Calculated properties

DFT (PBEsol) gives CNNbTi (P3m1) a frequency of the lowest Γ-point optical mode (negative values denote imaginary frequencies) of 160.3 cm⁻¹, a basal-plane ρe-ph at 300 K of 60.41 μΩ·cm, a ρc (phonon-limited, 300 K) of 107.5 μΩ·cm, an electron-phonon coupling constant λ of 0.925 and a mean free path le of conduction electrons at 300 K of 1.654 nm.
DFT (PBEsol) gives AsBIn2Sb2 (I-4m2) a frequency of the lowest Γ-point optical mode (negative values denote imaginary frequencies) of 29.10 cm⁻¹.
rigid-ion Morse (force field) gives MgZnO2 (R3m) (+0.75% biaxial strain in the (0001) plane) a frequency of the lowest Γ-point optical mode (negative values denote imaginary frequencies) of 116.1 cm⁻¹.
Experiment gives unstrained Mg (P63/mmc) a resistivity of 3.94 μΩ cm (single crystal, along c, 300 K). Experiment gives unstrained Mg (hcp, P63/mmc) a resistivity of 4.48 μΩ cm (in the basal plane, 298 K) and an electron–phonon coupling constant of 0.29 (tunnelling, proximity tunnel effect). DFT (r2SCAN) predicts that hcp Mg (P63/mmc) (+1.5% biaxial strain in the (0001) plane) has a frequency of the lowest Γ-point optical mode (negative values denote imaginary frequencies) of 136.3 cm⁻¹, a basal-plane ρe-ph at 300 K of 4.519 μΩ·cm, a ρc (phonon-limited, 300 K) of 4.168 μΩ·cm, an electron-phonon coupling constant λ of 0.243 and a mean free path le of conduction electrons at 300 K of 25.62 nm.